Simulation summary

## Cd4SnS5 (I4/mmm, tetragonal)
AM05 results
D(E) averaged from about 0.2 eV below to about 0.2 eV above EF: 0.124 states/eV per atom

## In4GaP2Sb3 (R3m, rhombohedral), in the unit cell of In4GaAs2Sb3
PET-OMat-S (machine-learned potential) results
lowest Γ-point phonon frequency excluding acoustic modes (imaginary reported as negative): 27.33 cm^-1

## MgCdO2 (C2/c)
DFT (r2SCAN) results
electron effective mass: 0.27 mₑ

## Cu2In4SbPS4 (C222)
DFT-PBEsol results
lowest Γ-point phonon frequency excluding acoustic modes (imaginary reported as negative): 41.17 cm^-1